According to harmonic transition-state theory on optB88-vdW//rev-vdW-DF2, the reaction TiBr4* + Si* → TiBr3* + SiBr* on Si-terminated C54-TiSi2(111) precovered with 8.8 Si per nm² (1.36 nm² cell) (remark: the same calculation in rev-vdW-DF2 missed its lab check on clean surfaces' barriers; may be too fast, as any rise to the separated fragments isn't counted) has a log10 of the forward rate coefficient in s⁻¹ per surface site at 200 °C, for unit coverages of the reactants of 5.0, a log10 of the forward rate coefficient in s⁻¹ per surface site at 300 °C, for unit coverages of the reactants of 6.3 and a log10 of the forward rate coefficient in s⁻¹ per surface site at 400 °C, for unit coverages of the reactants of 7.2.

According to harmonic transition-state theory on rev-vdW-DF2, the formation of surface-bound Ti(N(CH$_{3}$)$_{2}$)2 and N(CH$_{3}$)$_{2}$ fragments from adsorbed Ti(N(CH$_{3}$)$_{2}$)3 on the (110) face of Al$_{3}$Ti terminated by Al atoms (remark: this method missed its lab check on barriers; the program warned about an electronic state) has a log10 of the forward rate constant in s⁻¹ at 200 °C of 1.9, a log10 of the forward rate constant in s⁻¹ at 300 °C of 3.7, a log10 of the forward rate constant in s⁻¹ at 400 °C of 5.0 and a log10 of the reverse rate constant in s⁻¹ at 300 °C, per site at unit coverages of 1.9.

At the harmonic transition-state theory on optB88-vdW//rev-vdW-DF2 level, CH$_{2}$C(O)CHC(CH$_{2}$)O* + O* -> CH$_{2}$C(O)CHC(CH)O* + OH* on Rh (211) (remark: the same calculation in rev-vdW-DF2 missed its lab check on barriers) shows a log10 of the forward rate coefficient in s⁻¹ per surface site at 200 °C, for unit coverages of the reactants of -1.7, a log10 of the forward rate coefficient in s⁻¹ per surface site at 300 °C, for unit coverages of the reactants of 0.8, a log10 of the forward rate coefficient in s⁻¹ per surface site at 400 °C, for unit coverages of the reactants of 2.6 and a log10 of the reverse rate constant in s⁻¹ at 300 °C, per site at unit coverages of -0.3.

According to harmonic transition-state theory on r2SCAN+rVV10//rev-vdW-DF2, Mo(NH$_{3}$)I* decomposition to Mo(NH$_{3}$)* + I* over Mo/N-terminated β-Mo$_{2}$N(001) (remark: the same calculation in rev-vdW-DF2 missed its lab check on barriers) has a log10 of the forward rate constant in s⁻¹ at 200 °C of 11.9, a log10 of the forward rate constant in s⁻¹ at 300 °C of 11.9, a log10 of the forward rate constant in s⁻¹ at 400 °C of 11.9 and a log10 of the reverse rate constant in s⁻¹ at 300 °C, per site at unit coverages of 10.4.

According to harmonic transition-state theory on r2SCAN+rVV10//rev-vdW-DF2, the reaction AlH(CH3)2* → Al(CH3)2* + H* on Al/Rh-terminated RhAl(110) (remark: the same calculation in rev-vdW-DF2 missed its lab check on barriers; a bond is so stretched that an adsorbate may be little more than its pieces) has a log10 of the forward rate constant in s⁻¹ at 200 °C of 13.0, a log10 of the forward rate constant in s⁻¹ at 300 °C of 13.1 and a log10 of the forward rate constant in s⁻¹ at 400 °C of 13.1.

At the harmonic transition-state theory on r2SCAN+rVV10//rev-vdW-DF2 level, Al(CH$_{3}$)Cl(a) → Al(CH$_{3}$)(a) + Cl(a) on Al$_{3}$Sc(111)-Al/Sc (remark: the same calculation in rev-vdW-DF2 missed its lab check on barriers) shows a log10 of the forward rate constant in s⁻¹ at 200 °C of 10.9, a log10 of the forward rate constant in s⁻¹ at 300 °C of 11.2, a log10 of the forward rate constant in s⁻¹ at 400 °C of 11.5 and a log10 of the reverse rate constant in s⁻¹ at 300 °C, per site at unit coverages of 10.8.

According to harmonic transition-state theory on r2SCAN+rVV10//rev-vdW-DF2, the reaction HCN* → CH* + N* on Si-terminated hexagonal MoSi2(10-11) (remark: the same calculation in rev-vdW-DF2 missed its lab check on barriers; a much lower path may exist) has a log10 of the forward rate constant in s⁻¹ at 200 °C of -6.3, a log10 of the forward rate constant in s⁻¹ at 300 °C of -2.8, a log10 of the forward rate constant in s⁻¹ at 400 °C of -0.3, a log10 of the reverse rate constant in s⁻¹ at 300 °C, per site at unit coverages of -2.0 and a log10 of the reactive sticking probability at 300 °C of -1.0.

At the harmonic transition-state theory on RPBE//rev-vdW-DF2 level, HCl(ads) + O(ads) → OH(ads) + Cl(ads) on Si-terminated Mo$_{3}$Si(110) (remark: no saddle was found on the path) shows a log10 of the forward rate coefficient in s⁻¹ per surface site at 200 °C, for unit coverages of the reactants of 12.9, a log10 of the forward rate coefficient in s⁻¹ per surface site at 300 °C, for unit coverages of the reactants of 12.9, a log10 of the forward rate coefficient in s⁻¹ per surface site at 400 °C, for unit coverages of the reactants of 12.9 and a log10 of the reverse rate constant in s⁻¹ at 300 °C, per site at unit coverages of 4.5.

At the harmonic transition-state theory on r2SCAN+rVV10//rev-vdW-DF2 level, the reaction Ta(N(CH3)2)5* → Ta(CH3NCH2)(N(CH3)2)4* + H* on Si-terminated TaSi2(10-12) (remark: the same calculation in rev-vdW-DF2 missed its lab check on barriers; the barrier may be too low, as DFT didn't follow the whole path) shows a log10 of the forward rate constant in s⁻¹ at 200 °C of 11.0, a log10 of the forward rate constant in s⁻¹ at 300 °C of 11.5, a log10 of the forward rate constant in s⁻¹ at 400 °C of 11.8, a log10 of the reverse rate constant in s⁻¹ at 300 °C, per site at unit coverages of 8.1 and a log10 of the reactive sticking probability at 300 °C of 0.0.

According to harmonic transition-state theory on rev-vdW-DF2, cyclo[CH(O)CH$_{2}$CH$_{2}$CHCHCH$_{2}$CH$_{2}$CH]* → cyclo[CCH$_{2}$CH$_{2}$CH(O)CHCH$_{2}$CH$_{2}$CH]* + H* on Ru(0001) (remark: this method missed its lab check on barriers) has a log10 of the forward rate constant in s⁻¹ at 200 °C of 12.6, a log10 of the forward rate constant in s⁻¹ at 300 °C of 12.7, a log10 of the forward rate constant in s⁻¹ at 400 °C of 12.8 and a log10 of the reverse rate constant in s⁻¹ at 300 °C, per site at unit coverages of 7.7.

According to harmonic transition-state theory on r2SCAN+rVV10//rev-vdW-DF2, the reaction MoO2Cl2* + Al* → MoO2Cl* + AlCl* on Mo(111) (remark: the same calculation in rev-vdW-DF2 missed its lab check on barriers) has a log10 of the forward rate coefficient in s⁻¹ per surface site at 200 °C, for unit coverages of the reactants of 5.7, a log10 of the forward rate coefficient in s⁻¹ per surface site at 300 °C, for unit coverages of the reactants of 6.9, a log10 of the forward rate coefficient in s⁻¹ per surface site at 400 °C, for unit coverages of the reactants of 7.8 and a log10 of the reverse rate constant in s⁻¹ at 300 °C, per site at unit coverages of 4.2.

At the harmonic transition-state theory on r2SCAN+rVV10//rev-vdW-DF2 level, the conversion of Ir(C$_{2}$H$_{4}$)* to C$_{2}$H$_{4}$* and Ir* on the iodine-covered (3.9 atoms/nm²) (111) face of iridium (surface cell area 1.03 nm²) (remark: the same calculation in rev-vdW-DF2 missed its lab check on clean surfaces' barriers; DFT didn't follow the whole path) shows a log10 of the forward rate constant in s⁻¹ at 200 °C of -1.0, a log10 of the forward rate constant in s⁻¹ at 300 °C of 1.3, a log10 of the forward rate constant in s⁻¹ at 400 °C of 2.9 and a log10 of the reverse rate constant in s⁻¹ at 300 °C, per site at unit coverages of 7.1.